Calculated properties

a shorted capacitor of wurtzite Zn0.67Mg0.33O (0001) between Rh(111) electrodes (8 cation planes thick, ordered alloy with zigzag chains of the rarer cation, fcc Rh strained to fit the film, abrupt single-domain model, at the interface that the polarization points away from) was studied in r²SCAN+rVV10 (remark: not checked against measurements), where its interfacial Mg–Rh contact density (Mg in the film, Rh in the electrode) equals 8.6 per nm², its shortest contact distance between film Mg and electrode Rh atoms equals 2.83 Å and its avg. contact length, film Mg to electrode Rh equals 3.10 Å.